Simulation summary

CaVO(AsO4) in P21 by r2SCAN => compression modulus 83 GPa